DFT results

According to transition-state theory with Eckart tunneling on PBE0-D3(BJ)//ωB97X-D3(BJ), the gas-phase oxidative addition Ir(acac)(CO) + N2H4 → Ir(acac)(NH2)2(CO) (acac: acetylacetonate) (remark: the same calculation in ωB97M-V missed its lab check on rates; spin-contaminated; may be far slower at low pressure) has a log10 of the high-pressure-limit rate constant (cm³ molecule⁻¹ s⁻¹) at 100 °C of -15.3, a log10 of the high-pressure-limit rate constant (cm³ molecule⁻¹ s⁻¹) at 200 °C of -15.1, a log10 of the high-pressure-limit rate constant (cm³ molecule⁻¹ s⁻¹) at 300 °C of -14.9 and a log10 of the high-pressure-limit rate constant (cm³ molecule⁻¹ s⁻¹) at 400 °C of -14.8.
According to transition-state theory with Eckart tunneling on ωB97M-V//ωB97X-D3(BJ), the gas-phase silylation MoI4 + SiH4 → Mo(SiH3)I3 + HI (remark: not checked against measurements) has a log10 of the high-pressure-limit rate constant (cm³ molecule⁻¹ s⁻¹) at 100 °C of -29.7, a log10 of the high-pressure-limit rate constant (cm³ molecule⁻¹ s⁻¹) at 200 °C of -25.9, a log10 of the high-pressure-limit rate constant (cm³ molecule⁻¹ s⁻¹) at 300 °C of -23.4 and a log10 of the high-pressure-limit rate constant (cm³ molecule⁻¹ s⁻¹) at 400 °C of -21.6.
At the transition-state theory with Eckart tunneling on PBE0-D3(BJ)//ωB97X-D3(BJ) level, the gas-phase oxidative addition IrCl(CO)3 + SiH4 → IrH(SiH3)Cl(CO)3 (remark: the same calculation in ωB97M-V missed its lab check on rates; may be far slower at low pressure) shows a log10 of the high-pressure-limit rate constant (cm³ molecule⁻¹ s⁻¹) at 100 °C of -14.3, a log10 of the high-pressure-limit rate constant (cm³ molecule⁻¹ s⁻¹) at 200 °C of -14.0, a log10 of the high-pressure-limit rate constant (cm³ molecule⁻¹ s⁻¹) at 300 °C of -13.8 and a log10 of the high-pressure-limit rate constant (cm³ molecule⁻¹ s⁻¹) at 400 °C of -13.6.
At the transition-state theory with Eckart tunneling on PBE0-D3(BJ)//ωB97X-D3(BJ) level, the reaction of Ga(CH3)3 with Si2H6 to form Ga(SiH3)(CH3)2 and SiH3CH3 in the gas phase (remark: not checked against measurements) shows a log10 of the high-pressure-limit rate constant (cm³ molecule⁻¹ s⁻¹) at 100 °C of -32.5, a log10 of the high-pressure-limit rate constant (cm³ molecule⁻¹ s⁻¹) at 200 °C of -28.8, a log10 of the high-pressure-limit rate constant (cm³ molecule⁻¹ s⁻¹) at 300 °C of -26.3 and a log10 of the high-pressure-limit rate constant (cm³ molecule⁻¹ s⁻¹) at 400 °C of -24.5.
According to transition-state theory with Eckart tunneling on ωB97M-V//ωB97X-D3(BJ), the gas-phase abstraction pathway from MoO2F2 + H to MoO2F + HF (remark: not checked against measurements) has a log10 of the high-pressure-limit rate constant (cm³ molecule⁻¹ s⁻¹) at 100 °C of -18.9, a log10 of the high-pressure-limit rate constant (cm³ molecule⁻¹ s⁻¹) at 200 °C of -17.1, a log10 of the high-pressure-limit rate constant (cm³ molecule⁻¹ s⁻¹) at 300 °C of -16.0 and a log10 of the high-pressure-limit rate constant (cm³ molecule⁻¹ s⁻¹) at 400 °C of -15.2.
At the transition-state theory with Eckart tunneling on ωB97M-V//ωB97X-D3(BJ) level, the gas-phase ligand exchange WOCl4 + Al(C2H5)3 → WO(C2H5)Cl3 + Al(C2H5)2Cl (remark: not checked against measurements; overstated, as the saddle lies below the reactants) shows a log10 of the high-pressure-limit rate constant (cm³ molecule⁻¹ s⁻¹) at 100 °C of -13.2, a log10 of the high-pressure-limit rate constant (cm³ molecule⁻¹ s⁻¹) at 200 °C of -13.8, a log10 of the high-pressure-limit rate constant (cm³ molecule⁻¹ s⁻¹) at 300 °C of -14.2 and a log10 of the high-pressure-limit rate constant (cm³ molecule⁻¹ s⁻¹) at 400 °C of -14.4.
According to transition-state theory with Eckart tunneling on r2SCAN-D4//ωB97X-D3(BJ), the gas-phase ligand exchange Ti(N(CH3)2)3Cp + AlH3 → TiH(N(CH3)2)2Cp + AlH2(N(CH3)2) (remark: not checked against measurements; in ωB97M-V at 300 °C it's limited by collisions, so only an upper bound; part of the path wasn't followed, so the barrier may be higher; overstated, as the saddle lies below the reactants) has a log10 of the high-pressure-limit rate constant (cm³ molecule⁻¹ s⁻¹) at 100 °C of -9.4, a log10 of the high-pressure-limit rate constant (cm³ molecule⁻¹ s⁻¹) at 200 °C of -9.3, a log10 of the high-pressure-limit rate constant (cm³ molecule⁻¹ s⁻¹) at 300 °C of -9.3 and a log10 of the high-pressure-limit rate constant (cm³ molecule⁻¹ s⁻¹) at 400 °C of -9.3.
At the transition-state theory with Eckart tunneling on r2SCAN-D4//ωB97X-D3(BJ) level, the gas-phase ligand-exchange reaction B(CH3)3 + Zn(C2H5)2 → B(CH2CH3)(CH3)2 + Zn(C2H5)(CH3) (remark: not checked against measurements) shows a log10 of the high-pressure-limit rate constant (cm³ molecule⁻¹ s⁻¹) at 100 °C of -18.2, a log10 of the high-pressure-limit rate constant (cm³ molecule⁻¹ s⁻¹) at 200 °C of -17.7, a log10 of the high-pressure-limit rate constant (cm³ molecule⁻¹ s⁻¹) at 300 °C of -17.3 and a log10 of the high-pressure-limit rate constant (cm³ molecule⁻¹ s⁻¹) at 400 °C of -17.0.
According to transition-state theory with Eckart tunneling on PBE0-D3(BJ)//ωB97X-D3(BJ), the gas-phase ligand exchange MoH2Cp2 + AlCl3 → MoH2CpCl + AlCpCl2 (remark: not checked against measurements; the pair may be trapped as a complex) has a log10 of the high-pressure-limit rate constant (cm³ molecule⁻¹ s⁻¹) at 100 °C of -31.4, a log10 of the high-pressure-limit rate constant (cm³ molecule⁻¹ s⁻¹) at 200 °C of -26.3, a log10 of the high-pressure-limit rate constant (cm³ molecule⁻¹ s⁻¹) at 300 °C of -23.3 and a log10 of the high-pressure-limit rate constant (cm³ molecule⁻¹ s⁻¹) at 400 °C of -21.9.
According to transition-state theory with Eckart tunneling on PW6B95-D3(BJ)//ωB97X-D3(BJ), the gas-phase ligand exchange Al(CH3CH(CH3)O)(CH3)2 + SiH3N(CH3)2 → Al(CH3CH(CH3)O)(N(CH3)2)(CH3) + SiH3CH3 (remark: not checked against measurements) has a log10 of the high-pressure-limit rate constant (cm³ molecule⁻¹ s⁻¹) at 100 °C of -19.5, a log10 of the high-pressure-limit rate constant (cm³ molecule⁻¹ s⁻¹) at 200 °C of -19.1, a log10 of the high-pressure-limit rate constant (cm³ molecule⁻¹ s⁻¹) at 300 °C of -18.8 and a log10 of the high-pressure-limit rate constant (cm³ molecule⁻¹ s⁻¹) at 400 °C of -18.6.
According to transition-state theory with Eckart tunneling on CCSD(T)//ωB97X-D3(BJ), the gas-phase silylation Si(CH3)4 + SiH4 → CH3Si(CH3)2SiH3 + CH4 (remark: not checked against measurements) has a log10 of the high-pressure-limit rate constant (cm³ molecule⁻¹ s⁻¹) at 100 °C of -59.2, a log10 of the high-pressure-limit rate constant (cm³ molecule⁻¹ s⁻¹) at 200 °C of -49.3, a log10 of the high-pressure-limit rate constant (cm³ molecule⁻¹ s⁻¹) at 300 °C of -42.8 and a log10 of the high-pressure-limit rate constant (cm³ molecule⁻¹ s⁻¹) at 400 °C of -38.2.
At the transition-state theory with Eckart tunneling on PBE0-D3(BJ)//ωB97X-D3(BJ) level, the gas-phase reaction TiCl4 + Si(CH3)(OSiH3)3 → Ti(CH3)Cl3 + SiCl(OSiH3)3 (second reactant: a molecular model of a methyl; surface modeled: a low-k organosilicate) (remark: not checked against measurements; another of the model's groups binds in the highest saddle, which may lie too low) shows a log10 of the high-pressure-limit rate constant (cm³ molecule⁻¹ s⁻¹) at 100 °C of -39.1, a log10 of the high-pressure-limit rate constant (cm³ molecule⁻¹ s⁻¹) at 200 °C of -34.3, a log10 of the high-pressure-limit rate constant (cm³ molecule⁻¹ s⁻¹) at 300 °C of -31.1 and a log10 of the high-pressure-limit rate constant (cm³ molecule⁻¹ s⁻¹) at 400 °C of -28.9.
At the transition-state theory with Eckart tunneling on PW6B95-D3(BJ)//ωB97X-D3(BJ) level, the gas-phase oxidative addition Pt(acac)2 + H2O → PtH(acac)2(OH) (acac: acetylacetonate) (remark: the same calculation in ωB97M-V missed its lab check on rates; may be far slower at low pressure) shows a log10 of the high-pressure-limit rate constant (cm³ molecule⁻¹ s⁻¹) at 100 °C of -41.4, a log10 of the high-pressure-limit rate constant (cm³ molecule⁻¹ s⁻¹) at 200 °C of -35.5, a log10 of the high-pressure-limit rate constant (cm³ molecule⁻¹ s⁻¹) at 300 °C of -31.5 and a log10 of the high-pressure-limit rate constant (cm³ molecule⁻¹ s⁻¹) at 400 °C of -28.7.
According to transition-state theory with Eckart tunneling on CCSD(T)//ωB97X-D3(BJ), the vapor-phase oxidative addition (OA) step PtCl2(CO)2 + CH3OH → PtH(CH3O)Cl2(CO)2 (remark: the same calculation in ωB97M-V missed its lab check on rates; may be far slower at low pressure; its basis overbinds saddles with such heavy atoms, so the barrier is probably too low) has a log10 of the high-pressure-limit rate constant (cm³ molecule⁻¹ s⁻¹) at 100 °C of -49.3, a log10 of the high-pressure-limit rate constant (cm³ molecule⁻¹ s⁻¹) at 200 °C of -42.0, a log10 of the high-pressure-limit rate constant (cm³ molecule⁻¹ s⁻¹) at 300 °C of -37.2 and a log10 of the high-pressure-limit rate constant (cm³ molecule⁻¹ s⁻¹) at 400 °C of -33.8.
At the transition-state theory with Eckart tunneling on PW6B95-D3(BJ)//ωB97X-D3(BJ) level, MoCl5 + CH3 → MoCl4 + CH3Cl (abstraction, gas phase) (remark: not checked against measurements; overstated, as the saddle lies below the reactants) shows a log10 of the high-pressure-limit rate constant (cm³ molecule⁻¹ s⁻¹) at 100 °C of -13.5, a log10 of the high-pressure-limit rate constant (cm³ molecule⁻¹ s⁻¹) at 200 °C of -13.6, a log10 of the high-pressure-limit rate constant (cm³ molecule⁻¹ s⁻¹) at 300 °C of -13.7 and a log10 of the high-pressure-limit rate constant (cm³ molecule⁻¹ s⁻¹) at 400 °C of -13.7.
At the transition-state theory with Eckart tunneling on PW6B95-D3(BJ)//ωB97X-D3(BJ) level, the gas-phase oxidative addition WCp2 + CH3OH → WH(CH3O)Cp2 (remark: the same calculation in ωB97M-V missed its lab check on rates; needs a change of spin, so may be far slower; may be far slower at low pressure; strong spin-orbit coupling is left out) shows a log10 of the HPL rate coefficient (cm³ molecule⁻¹ s⁻¹) on the singlet PES at 100 °C of -17.0, a log10 of the HPL rate coefficient (cm³ molecule⁻¹ s⁻¹) on the singlet PES at 200 °C of -16.7, a log10 of the HPL rate coefficient (cm³ molecule⁻¹ s⁻¹) on the singlet PES at 300 °C of -16.4 and a log10 of the HPL rate coefficient (cm³ molecule⁻¹ s⁻¹) on the singlet PES at 400 °C of -16.2.
According to transition-state theory with Eckart tunneling on CCSD(T)//ωB97X-D3(BJ), the gas-phase ligand-exchange reaction Rh(CH2CHCH2)(CO)2 + AlH3 → RhH(CO)2 + AlH2(CH2CHCH2) (remark: not checked against measurements; in ωB97M-V at 300 °C it's limited by the products' separation, so only an upper bound; overstated, as the saddle lies below the reactants; its basis overbinds saddles with such heavy atoms, so the barrier is probably too low) has a log10 of the high-pressure-limit rate constant (cm³ molecule⁻¹ s⁻¹) at 100 °C of -21.8, a log10 of the high-pressure-limit rate constant (cm³ molecule⁻¹ s⁻¹) at 200 °C of -18.6, a log10 of the high-pressure-limit rate constant (cm³ molecule⁻¹ s⁻¹) at 300 °C of -16.4 and a log10 of the high-pressure-limit rate constant (cm³ molecule⁻¹ s⁻¹) at 400 °C of -14.9.
According to transition-state theory with Eckart tunneling on ωB97M-V//ωB97X-D3(BJ), MoCl4 + CH3 → MoCl3 + CH3Cl (abstraction, gas phase) (remark: not checked against measurements) has a log10 of the high-pressure-limit rate constant (cm³ molecule⁻¹ s⁻¹) at 100 °C of -18.0, a log10 of the high-pressure-limit rate constant (cm³ molecule⁻¹ s⁻¹) at 200 °C of -16.8, a log10 of the high-pressure-limit rate constant (cm³ molecule⁻¹ s⁻¹) at 300 °C of -16.0 and a log10 of the high-pressure-limit rate constant (cm³ molecule⁻¹ s⁻¹) at 400 °C of -15.5.
According to transition-state theory with Eckart tunneling on PBE0-D3(BJ)//ωB97X-D3(BJ), the gas-phase ligand-exchange reaction AlCl3 + Si2H6 → AlHCl2 + SiH3SiH2Cl (remark: not checked against measurements) has a log10 of the high-pressure-limit rate constant (cm³ molecule⁻¹ s⁻¹) at 100 °C of -21.5, a log10 of the high-pressure-limit rate constant (cm³ molecule⁻¹ s⁻¹) at 200 °C of -20.0, a log10 of the high-pressure-limit rate constant (cm³ molecule⁻¹ s⁻¹) at 300 °C of -18.9 and a log10 of the high-pressure-limit rate constant (cm³ molecule⁻¹ s⁻¹) at 400 °C of -18.2.
According to transition-state theory with Eckart tunneling on r2SCAN-D4//ωB97X-D3(BJ) (ωB97X-V for some structures), the reaction of WOF4 with SiH4 to form WO(SiH3)F3 and HF in the gas phase (remark: not checked against measurements) has a log10 of the high-pressure-limit rate constant (cm³ molecule⁻¹ s⁻¹) at 100 °C of -37.4, a log10 of the high-pressure-limit rate constant (cm³ molecule⁻¹ s⁻¹) at 200 °C of -32.2, a log10 of the high-pressure-limit rate constant (cm³ molecule⁻¹ s⁻¹) at 300 °C of -28.7 and a log10 of the high-pressure-limit rate constant (cm³ molecule⁻¹ s⁻¹) at 400 °C of -26.2.
At the transition-state theory with Eckart tunneling on PW6B95-D3(BJ)//ωB97X-D3(BJ) level, the gas-phase ligand exchange Ru(Me-amd)2(CO)2 + Si2H6 → RuH(Me-amd)(CO)2 + CH3NC(CH3)N(CH3)SiH2SiH3 (Me-amd: N,N'-dimethylacetamidinate) (remark: not checked against measurements) shows a log10 of the high-pressure-limit rate constant (cm³ molecule⁻¹ s⁻¹) at 100 °C of -27.9, a log10 of the high-pressure-limit rate constant (cm³ molecule⁻¹ s⁻¹) at 200 °C of -25.5, a log10 of the high-pressure-limit rate constant (cm³ molecule⁻¹ s⁻¹) at 300 °C of -23.9 and a log10 of the high-pressure-limit rate constant (cm³ molecule⁻¹ s⁻¹) at 400 °C of -22.7.
At the transition-state theory with Eckart tunneling on r2SCAN-D4//ωB97X-D3(BJ) level, the gas-phase protolysis Rh(acac)(cod) + HI → Rh(cod)I + Hacac (Hacac: acetylacetone (enol), acac: acetylacetonate, cod: 1,5-cyclooctadiene) (remark: the same calculation in ωB97M-V missed its lab check on rates) shows a log10 of the high-pressure-limit rate constant (cm³ molecule⁻¹ s⁻¹) at 100 °C of -15.2, a log10 of the high-pressure-limit rate constant (cm³ molecule⁻¹ s⁻¹) at 200 °C of -15.0, a log10 of the high-pressure-limit rate constant (cm³ molecule⁻¹ s⁻¹) at 300 °C of -14.8 and a log10 of the high-pressure-limit rate constant (cm³ molecule⁻¹ s⁻¹) at 400 °C of -14.7.
According to transition-state theory with Eckart tunneling on PBE0-D3(BJ)//ωB97X-D3(BJ), the gas-phase protolysis MoCl5 + H2O2 → Mo(OOH)Cl4 + HCl (remark: the same calculation in ωB97M-V missed its lab check on rates) has a log10 of the high-pressure-limit rate constant (cm³ molecule⁻¹ s⁻¹) at 100 °C of -16.7, a log10 of the high-pressure-limit rate constant (cm³ molecule⁻¹ s⁻¹) at 200 °C of -16.3, a log10 of the high-pressure-limit rate constant (cm³ molecule⁻¹ s⁻¹) at 300 °C of -15.9 and a log10 of the high-pressure-limit rate constant (cm³ molecule⁻¹ s⁻¹) at 400 °C of -15.7.
According to transition-state theory with Eckart tunneling on ωB97M-V//ωB97X-D3(BJ), the gas-phase reaction Si(CH3)2(N(CH3)2)2 + Si(OH)(NH2)3 → Si(CH3)2(N(CH3)2)(OSi(NH2)3) + HN(CH3)2 (second reactant: a molecular model of a silanol on nitride; surface modeled: silicon nitride) (remark: not checked against measurements; part of the path wasn't followed, so the barrier may be higher) has a log10 of the high-pressure-limit rate constant (cm³ molecule⁻¹ s⁻¹) at 100 °C of -25.3, a log10 of the high-pressure-limit rate constant (cm³ molecule⁻¹ s⁻¹) at 200 °C of -23.6, a log10 of the high-pressure-limit rate constant (cm³ molecule⁻¹ s⁻¹) at 300 °C of -22.5 and a log10 of the high-pressure-limit rate constant (cm³ molecule⁻¹ s⁻¹) at 400 °C of -21.7.